DFT results

Within DD-PBE0 on HSE06 geometries, a germanium-vacancy complex (V_Si–Ge_Si) in diamond cubic Si (Fd-3m) (charge +1, spin 1/2, about Cs symmetry, nucleus: Si with 4 Si at 2.36 Å, 5.92 Å from the atom with the most spin) (remark: sensitive to the k-mesh; the isotropic part lacks core polarization) is found to have an isotropic hyperfine interaction with the ²⁹Si nucleus of -11.4 MHz and an anisotropic part b of the silicon-29 hyperfine interaction (where A∥ = a + 2b) of -2.08 MHz. A silicon vacancy (V_Si) in 3C-CSi (3C polytype, charge +1, spin 1/2, about C2v symmetry, nucleus: Si with 4 C at 1.87 to 1.90 Å, 3.72 Å from the atom with the most spin, mean of 2 alike) was studied in DD-PBE0 on HSE06 geometries (remark: a lower, rearranged state exists; the state is in doubt; may be spin-contaminated; the isotropic part lacks core polarization), where its isotropic hyperfine interaction with the ²⁹Si nucleus equals -9.20 MHz and its anisotropic part b of the silicon-29 hyperfine interaction (where A∥ = a + 2b) equals -1.01 MHz.